{"formula": "rhombohedral CdZn6S7", "sg": "R3m, no. 160", "case": "+5.4% shear, axes [11-20] and [0001]", "xc": "Stillinger-Weber (force field)", "lowest Γ-point phonon frequency excluding acoustic modes (imaginary reported as negative) [cm-1]": 33.21}
{"formula": "rhombohedral BiCuSeTe", "sg": "R-3m, no. 166", "xc": "PBEsol", "conduction-band effective mass [mₑ]": 0.07}
{"formula": "orthorhombic TaV3Nb2Ru2", "sg": "Fmmm, no. 69", "xc": "r2SCAN", "ρ [g/cm³]": 10.01, "mean NN distance [Å]": 2.671, "a-axis length [Å]": 6.198, "lattice parameter b [Å]": 8.703, "lattice parameter c [Å]": 8.880, "average bond length from Ta to its 8 closest atoms [Å]": 2.689}
{"formula": "tetragonal Hf2PdPt5", "sg": "I4/mmm, no. 139", "xc": "r2SCAN", "formation energy [eV per atom]": -1.12}
{"formula": "orthorhombic ordered Ti2BiSb2.5As0.5", "sg": "Amm2, no. 38", "case": "-2.4% equibiaxial strain in (010)", "xc": "PET-OMat-S (machine-learned potential)", "cell volume per atom [A^3/atom]": 21.4}
{"formula": "NiAu2Zn", "sg": "P4/mmm", "xc": "MACE-MPA-0 (machine-learned potential)", "formation energy [eV per atom]": -0.11}
{"formula": "trigonal PbGe2SSe2", "sg": "P-3m1, no. 164", "xc": "optB88-vdW", "calculated E_gap [eV]": 0.29}
{"formula": "tetragonal TaIr2Ga", "sg": "I4/mmm, no. 139", "xc": "r2SCAN+SOC", "calculated E_gap [eV]": 0.00}